{"formula": "ordered Ta3Te1.5S0.5", "sg": "Amm2", "xc": "vdW-DF-cx", "remark": "doubtful: it includes the strain energy of another functional's geometry", "ΔE_f [eV atom⁻¹]": -0.3}
{"formula": "GaCoIr2", "sg": "P4/mmm", "xc": "r²SCAN", "remark": "not the ground state; doubtful", "ΔE_f [eV atom⁻¹]": -0.2}